Calculated properties

formula  space group  case  method  exothermicity of the O$_{2}$ uptake reaction [eV per molecule]  first-step gravimetric O$_{2}$ capacity [%]
Hf$_{4}$NbN$_{4}$  I4/m, tetragonal  species: O2  r²SCAN  10.73  1.9
Ti$_{2}$Ta$_{2}$C$_{3}$  R$\bar{3}$m, rhombohedral  species: O2  r²SCAN  9.71  1.1
Hf$_{2}$NiAl$_{3}$  R$\bar{3}$m, rhombohedral  species: O2  r²SCAN  11.08  4.3
Ca$_{3}$Pd$_{2}$  R$\bar{3}$, rhombohedral  species: O2  r²SCAN  12.02  4.8
Sc$_{2}$SbO  Pmmn, orthorhombic  species: O2  r²SCAN  12.19  3.5
Li$_{2}$IrGa  F$\bar{4}$3m, cubic  species: O2  r²SCAN  11.03  1.5